Crystal	Symmetry	Case	Theory	Remark	Result
Hf3Mn2Pd	P4/mmm	-	GGA-PBEsol	-	density of states N(E) averaged over approximately EF ± 0.2 eV 0.543 states/eV per atom
TiNbCAs	P63mc	-	GAM	-	density of states N(E) averaged over approximately EF ± 0.4 eV 0.332 states/eV per atom
PtSe2	R-3m	sheet, 3 layers	r2SCAN+rVV10	-	cleaving energy 0.4 J/m2
AgAl4	C2/m	Ge substituting for Al, 1 in 24	MS0	-	density of states N(E) averaged over approximately EF ± 0.4 eV 0.361 states/eV per atom
BaZnS2O8	P-3	neutral vacancy on the S sublattice, 36-atom cell, chemical potentials of the pure elements	HSE	-	defect formation enthalpy ΔHf 14.8 eV
TaSn2SSe5	Cm	freestanding sheet, 1-layer	r2SCAN+D3(BJ)-ATM	doubtful	E_vac − EF 5.3 eV
Ta4Mo3	R3m	W at the Mo position (next to 1 Mo and 7 Ta), substituted fraction x = 1/12	r2SCAN+SOC	-	density of states N(E) averaged over approximately EF ± 0.4 eV 0.821 states/eV per atom
InAl3P4	R3m	neutral P vacancy (site 3 of 4), 32-atom cell	HSE	-	calculated maximum gap around the Fermi energy 0.435 eV; calculated ε(lowest unoccupied) − ε(highest occupied) 0.000 eV
WAs2	Cmc21	(110) surface, 12.6 Å thick layer	r²SCAN	-	density of states N(E) averaged over approximately EF ± 0.2 eV 0.355 states/eV per atom
PbCd3Se2Te2	Amm2	(010) surface, 5.0 Å thick layer	r²SCAN	-	calculated direct band gap 1.459 eV
Sc6AsS5	C2/m	(010) surface, 11.0 Å thick layer	r2SCAN+rVV10	-	E_vac − EF 2.9 eV
VCoSi	R-3m	neutral Si antisite on the Co site (next to 2 Si and 6 V), cell size N_atoms = 24	r²SCAN	-	calculated ε(lowest unoccupied) − ε(highest occupied) 0.000 eV
MoSi2-type Ti2Pd	I4/mmm	-	r2SCAN+D3(BJ)-ATM	-	density of states N(E) averaged over approximately EF ± 0.4 eV 0.678 states/eV per atom
Ba3SrTa2O9	P-3m1	S substituting for O (6-fold site), 1 in 27	DSH	-	calculated maximum gap around the Fermi energy 5.636 eV; calculated ε(lowest unoccupied) − ε(highest occupied) 5.636 eV
Zn4S3Se	R3m	Cu at the Zn position (site 3 of 4), substituted fraction x = 1/16	r²SCAN	-	energy of substitution 1.9 eV
SrAg2GeSi	I4mm	As at the Si position, substituted fraction x = 1/5	r2SCAN+SOC	-	density of states N(E) averaged over approximately EF ± 0.4 eV 0.282 states/eV per atom
FeCoAl2	I41/amd	-	DFT-LDA	doubtful: the run may have ended in a false, metastable or unconverged electronic or spin state	density of states N(E) averaged over approximately EF ± 0.4 eV 0.929 states/eV per atom; largest local spin magnetic moment μ_spin 0.000 μB
SrRu2O6	P-31m	(11-20) surface, 7.9 Å film	r²SCAN	-	surface energy γ 0.8 J/m2
AuBiTe	P213	(001) surface, 13.8 Å thick layer	GGA-PBEsol	-	density of states N(E) averaged over approximately EF ± 0.2 eV 0.415 states/eV per atom
BaSbAs	P3m1	Al at the As position, substituted fraction x = 1/9	GGA-PBEsol	doubtful: the cells may differ in a second way, such as a distortion that only some of them made, so their differences needn't come from the stated change	energy of substitution 0.8 eV
LaTl2P2S7	C2/m	neutral vacancy on the P sublattice (next to 4 S), cell size N_atoms = 24	DFT-LDA	doubtful	total spin moment per cell 0.333 μB; largest local spin magnetic moment μ_spin 0.141 μB
Au2CuSn3	Cmcm	(110) surface, 8.3 Å thick layer	HSE	doubtful: it includes the strain energy of another functional's geometry	surface energy γ 0.7 J/m2
Y3IrPd2Al3	P31m	-	optB88-vdW	-	density of states N(E) averaged over approximately EF ± 0.4 eV 0.698 states/eV per atom
WAl5	P6322	Co at the W position, x_Co = 12.5%	GGA-PBEsol	-	density of states N(E) averaged over approximately EF ± 0.4 eV 0.239 states/eV per atom